DFT results

With CHGNet 0.3.0 (machine-learned potential), we obtain for trigonal GeS2 (P3_121, #152) (+1.5% biaxial strain in the (0001) plane) a lowest optical phonon at the zone centre (negative if imaginary) of 36.40 cm⁻¹.

With hybrid DFT (HSE06), we obtain for Rb4Li2BiSb (Amm2) (-1.5% uniaxial strain along [001]) a lowest optical phonon at the zone centre (negative if imaginary) of 41.02 cm⁻¹.

Calculations on monoclinic SnBrI (C2/m, #12) (on the lattice of PbBrI) with r²SCAN+rVV10 yield a lowest optical phonon at the zone centre (negative if imaginary) of 15.41 cm⁻¹.

Calculations on Hf4ZnN2S (P-6m2) with DFT (PBEsol) yield a lowest optical phonon at the zone centre (negative if imaginary) of 65.51 cm⁻¹, a resistivity from phonons at 300 K (in the basal plane) of 39.88 μΩ cm, a resistivity from phonons at 300 K (along c) of 46.12 μΩ cm, an electron-phonon coupling constant λ of 0.350 and an electrons' mean free path at 300 K of 6.138 nm.